Calculated properties

Q: What does vdW-DF-C09 give for the (001) surface of Co2PtNi8 [C2/m, #12] (5.4 Å thick)?
A: The magnetic moment is 0.9 Bohr magnetons per atom.

Q: What does r²SCAN give for the neutral Va_{Au} defect in Ti3AuC [Cmcm, #63] (30 atoms per supercell, pure elements as reference)?
A: The E_form is 2.7 eV.

Q: What does r²SCAN give for the (100) surface of Ta2AuAl [I4/mmm, #139] (5.8 Å thick)?
A: The N(E) within ~0.2 eV of E_F is 0.793 states/eV per atom.

Q: What does r²SCAN give for CaAuAs [P63mc, #186] (remark: doubtful; without LO-TO splitting)?
A: The highest-frequency Γ mode without LO–TO splitting is 208 cm⁻¹.